crystal & theory & shortest interfacial C–Si bond, adsorbate C to surface Si [angstrom] & shortest interfacial C–Ir bond, adsorbate C to surface Ir [angstrom] & d_C–H of the adsorbed species [angstrom] & longest C–C bond in the adsorbed species [angstrom] \\
\hline
CH3CCH on the Si-terminated IrSi(011) surface (axes b < a < c) & rev-vdW-DF2 & 1.88 & 2.25 & 1.10 & 1.51 \\